Simulation summary

With r2SCAN meta-GGA, we obtain for Sc3Ru in Pnma a volume of 21.2 Å^3/atom. Calculations on C8H12FeKN8 in C2/c with r²SCAN+rVV10 yield a formation energy from the elements of -0.09 eV per atom. Calculations on Rh3Zn2Si in Cmmm with r2SCAN meta-GGA yield a lightness (L*) of 76, a CIELAB red-green coordinate a* of 0.00, a CIE 1976 b* coordinate of 1 and a C*_ab of 1. With r2SCAN meta-GGA, we obtain for YPd3 in I4/mmm a resistivity–mean free path product along the worst axis of 21.4 ×10⁻¹⁶ Ω m². Calculations on ZrSb2 in I4/mcm with r2SCAN meta-GGA yield a formation energy from the elements of -0.60 eV per atom. With r²SCAN+U, we obtain for MnV3O8 in C2 a shortest V–O bond length of 1.66 Å and a shortest Mn–O bond length of 1.99 Å. Calculations on Ag6GaAl5 in C2/m with r2SCAN meta-GGA yield an ω_p of 7.18 eV, a v_F,rms of 10.3 ×10⁵ m/s, a ρ_0λ product of 10.4 ×10⁻¹⁶ Ω m², a min. plasma freq. of 6.24 eV, a ħω_p (max) of 7.87 eV and a figure of merit ρλ along the optimal transport axis of 8.70 ×10⁻¹⁶ Ω m². Calculations on K2CdI2Br2 in Ama2 with r²SCAN+rVV10 yield a hole mass parallel to the c-axis of 3.4 m0, a m*_h,a of 7.8 m0 and a hole effective mass along the b axis of 10 m0. With r2SCAN meta-GGA, we obtain for CaY2Cu6 in P6/mmm a λ at the reflectance dip of 460 nm and a reflectance R(λ_dip) of 47 %. With r2SCAN meta-GGA, we obtain for Mg2AgGa in P4/mmm a Fermi-level density of states of 0.30 per eV per atom. With r²SCAN+U+rVV10, we obtain for RbTlV2Cl8 in R-3 a shortest V–Cl bond length of 2.23 Å, a shortest Tl–Cl bond length of 3.22 Å and a shortest Rb–Cl bond length of 3.41 Å. Calculations on HfZr2Bi in I-4 with r2SCAN meta-GGA yield a 6p-projected electron count per Bi site in the occupied bands of 3.6 and a normalized first moment of the occupied Bi 6p projected density of states about E_F of -3.73 eV.